Simulation summary

Within GW (G0W0 from r²SCAN), MgPb2Se3 (magnesium lead selenide) in P-3m1, trigonal is found to have a calculated band gap of 0.62 eV.

Within PBEsol, Ta3RhCo8 intermetallic in P2/m, monoclinic is found to have a density of states within about 0.4 eV of the Fermi level of 1.037 states/eV per atom.

Within r2SCAN, RuCrO4 in Cmmm is found to have a lattice constant a of 6.363 Å, a lattice constant b of 6.464 Å, a lattice constant c of 2.934 Å, a density of 5.975 g/cm³, a mean distance to the nearest neighbour of 1.921 Å and a shortest distance between two atoms of 1.916 Å.

Within HSEsol, a two-dimensional structure of Sn2PtSe6 (tin platinum selenide) in R-3, rhombohedral (1L) is found to have a calculated smallest direct gap of 2.190 eV.

Within r2SCAN, Cr3Si-type Ta3Si is found to have a density of states within about 0.4 eV of the Fermi level of 0.883 states/eV per atom, a shear modulus (Hill average) of 84.18 GPa, a Young's modulus (Hill average) of 222.5 GPa, an elastic constant C11 of 353.1 GPa, an elastic constant C12 of 135.2 GPa and an elastic constant C44 of 70.76 GPa.

A neutral O-site vacancy (VO) (3-fold site) in MgC2O4 in P21/c, monoclinic (periodic cell with 28 atoms) was studied in r2SCAN, where its calculated widest gap near the Fermi level equals 2.205 eV and its calculated gap between filled and empty levels equals 2.098 eV.

Within HSE06, ordered In0.875Al0.125As in R3m, rhombohedral is found to have a calculated widest gap near the Fermi level of 0.575 eV and a calculated gap between filled and empty levels of 0.575 eV.

A neutral In-site vacancy (VIn) (site 2 of 2) in ordered In0.75Al0.25As0.5Sb0.5 in Fmm2, orthorhombic (periodic cell with 32 atoms) was studied in r²SCAN+D3(BJ), where its calculated gap between filled and empty levels equals 0.000 eV.

Within r2SCAN, a neutral Pd vacancy in RaPdO3 in P63mc (30-atom cell) is found to have a mean outward shift of the defect site's first shell of neighbours of 0.272 Å and a largest shift of a host atom of 0.354 Å.

Within vdW-DF3-opt2, neutral antisite Te on the Se sublattice (TeSe) in ordered CaTe0.75Se0.25 in Pm-3m, cubic (32-atom cell, μi = μi(pure element)) (remark: doubtful: it includes the strain energy of another functional's geometry) is found to have a formation energy of 0.41 eV.

Within LDA, a sheet of Sb2SeTe2 in P2/m (3 layers) is found to have an ionization potential of 5.12 eV.

Within r2SCAN, an Al-for-Si substitution (AlSi) in Ti5Si2Bi in Fmmm, orthorhombic (substitution level 1/8) is found to have a lattice constant a of 9.436 Å, a lattice constant b of 9.451 Å, a lattice constant c of 12.22 Å, a mean distance from the doped site to its 9 nearest neighbours of 2.643 Å and a change in volume per atom of 0.735 %.

Within HSE06, a Ni-for-Pd substitution (NiPd) in BaCa3Pd intermetallic in I4mm, tetragonal (substitution level 1/5) is found to have a calculated gap between filled and empty levels of 0.000 eV.

A (010)-oriented surface of PbSnS2 (lead tin sulfide) in C2/m, monoclinic (4.1 Å thick film) was studied in HISS+SOC, where its electron affinity equals 3.36 eV.

A (110)-oriented surface of MgAu2Bi intermetallic in P4/mmm, tetragonal (9.7 Å thick film) was studied in HSE12s, where its work function equals 4.12 eV.

Mg19Sn2In3 intermetallic in P1, triclinic (distant dopant pair) was studied in TM, where its density of states within about 0.4 eV of the Fermi level equals 0.417 states/eV per atom.

Within HSEsol, Au substituting for Cd (site 4 of 4) in Cd4ZnS4Te in R3m (1 in 16) (remark: doubtful) is found to have a net spin moment of the cell of 0.000 μB and a largest spin moment on one atom of 0.045 μB.

NbCo2Cu intermetallic in Fm-3m, cubic was studied in LDA, where its density of states within about 0.4 eV of the Fermi level equals 0.623 states/eV per atom.

Within HSE06, a (010) film of Ca2AlSi (about 11 Å thick (on the ordered crystal's own axes), with Li for the outermost Ca) is found to have a density of states within about 0.2 eV of the Fermi level of 0.377 states/eV per atom.

Within PBEsol, a (10-10)-oriented surface of YZrN2 (yttrium zirconium nitride) in R-3m, rhombohedral (9.5 Å thick film) is found to have a calculated band gap of 0.00 eV.

Within EV93, a (110) slab of PtRu3GeSi3 (about 11 Å thick, with gallium in place of the outermost silicon) is found to have a calculated band gap of 0.00 eV.

Ti6SnSb2 (titanium tin antimonide) in P-62m, hexagonal was studied in PBEsol, where its bulk modulus equals 122 GPa.

A Pb-for-Ag substitution (PbAg) in K2AgCuTe2 (potassium silver copper telluride) in P-6m2, hexagonal (substitution level 1/4) was studied in WC (remark: doubtful: the moment doesn't fit the electron count, so bands are partly filled on this k-mesh), where its net spin moment of the cell equals 0.555 μB and its largest spin moment on one atom equals 0.085 μB.

Within BEEF-vdW, a Zn-for-Fe substitution (ZnFe) (next to 6 Al and 2 Ga) in ordered FeGa0.25Al0.75 in Pmmm, orthorhombic (6.25% Zn doping) is found to have a density of states within about 0.4 eV of the Fermi level of 1.015 states/eV per atom, a spin polarisation near the Fermi level of -48.64 %, a net spin moment of the cell of 8.199 μB and a largest spin moment on one atom of 1.213 μB.

TiSiC2 in R3m, rhombohedral was studied in TASK, where its calculated widest gap near the Fermi level equals 1.535 eV and its calculated gap between filled and empty levels equals 1.535 eV.

The (11-20) surface of Mg2Pb3S4Se in R-3m (4.0 Å film) was studied in HSE06, where its calculated smallest direct gap equals 3.200 eV.

Cl substituting for Se (site 4 of 4) in TaW3S4Se4 in Cm (1 in 8) was studied in r²SCAN+D3(BJ)-ATM+SOC, where its density of states within about 0.4 eV of the Fermi level equals 0.172 states/eV per atom.

Within PBEsol, the (111) surface of Ni6Zn2C in Fm-3m (4.2 Å film) is found to have a density of states within about 0.2 eV of the Fermi level of 0.872 states/eV per atom.

A neutral F-site vacancy (VF) (site 3 of 3) in Cs3CuF6 (cesium copper fluoride) in P-1, triclinic (30-atom cell, μi = μi(pure element)) was studied in r²SCAN+D4 (remark: doubtful: it includes the strain energy of another functional's geometry), where its formation energy equals 2.44 eV.

BaRhSbF in P4/nmm was studied in vdW-DF3-opt1, where its density of states within about 0.4 eV of the Fermi level equals 0.465 states/eV per atom.

Within r2SCAN, a neutral N-site vacancy (VN) (next to 1 Al, 2 Ga and 1 In) in InGa3Al2N6 (indium gallium aluminum nitride) in P2, monoclinic (periodic cell with 24 atoms) is found to have a mean outward shift of the defect site's first shell of neighbours of -0.031 Å and a largest shift of a host atom of 0.388 Å.

Within r2SCAN, an In-for-Au substitution (InAu) (next to 6 Au and 6 Pd) in Pd2Au7 intermetallic in P-31m, trigonal (substitution level 1/21) is found to have a lattice constant a of 5.007 Å, a lattice constant c of 7.048 Å, a mean distance from the doped site to its 12 nearest neighbours of 2.878 Å and a change in volume per atom of 0.602 %.